Calculations on the reaction Ru(C6H6)(tmm)* + O* → Ru(C6H6)* + CH2C(CH2)CH2O* on Ru(0001) (tmm: trimethylenemethane) with RPBE//rev-vdW-DF2 (remark: this method puts whole depositions too far uphill) yield a ΔE of reaction with adsorbates at infinite separation of -1.25 eV.